Within DFT-r2SCAN, SrPt(CN)2 in R-3m is found to have a formation energy per atom of -0.35 eV per atom.
Within PBE0, lithium aluminum disulfide (LiAlS₂) in I4̄2d is found to have a formation energy per atom of -1.44 eV per atom.
KFeI₄ in P4/nbm was studied in a learned potential, on a structure that the potential relaxed and DFT didn't, where its V_MLIP (MLIP-relaxed geometry, not DFT-relaxed) equals 40.82 A^3/atom, its MLFF formation energy E_form of the MLFF-optimised structure without DFT re-optimisation equals -0.757 eV per atom and its MLIP energy above competing phases (MLIP-relaxed structure, no DFT relaxation) equals 33 meV/atom.
Within DFT-r2SCAN, HgMnF₄ in I4₁md is found to have a maximum magnetic moment on an individual atom of 4.20 Bohr magnetons, a μ_0M of 0.00 T and an energy gain of the FM state over the most stable alternative spin configuration of -20 meV per magnetic atom.